| Crystal | Symmetry | Case | Functional | Remark | Voronoi spin population of the atom [electrons] |
|---|---|---|---|---|---|
| diamond cubic silicon | #227 | Zn-Cu pair (Zn(Si)–Cu(i)), charge +1, spin 1, about C3v symmetry, nucleus: Si with 4 Si at 2.35 to 2.37 Å, 2.35 Å from the atom with the most spin, mean of 6 alike | DD-PBE0 on HSE06 geometries | the ground state is unsure; probably depends on the cell's size | 0.030 |